DFT results

crystal & symmetry & functional & result & observed \\
\hline
monoclinic CeZrAs4 & P21/m & DFT-r2SCAN & formation energy -1.03 eV per atom & - \\
hexagonal rubidium iodide & P63/mmc & r2SCAN+rVV10 & formation energy -1.62 eV per atom & RbI (cubic, Fm-3m): formation enthalpy = -334 kJ/mol (298 K) \\
cubic perovskite cesium calcium hydride & - & DFT-PBE & calculated band gap 3.16 eV & - \\
monoclinic Sr2AlOsO6 & C2 & r2SCAN+rVV10 & density 7.07 g/cm³; energy above competing phases 26 meV/atom; cohesive energy 6.00 eV/atom & - \\